CaMn2PAs [P3m1], at 8 GPa
functional: r²SCAN+rVV10
net magnetization: 0.00 Bohr magnetons per atom